{"compound": "In3GaAsPSb2", "space_group": "Cm", "method": "HSE06", "ΔH_mix relative to In3GaAs2Sb2 (Cm) and In3GaP2Sb2 (Cm) [meV per atom]": -0.596}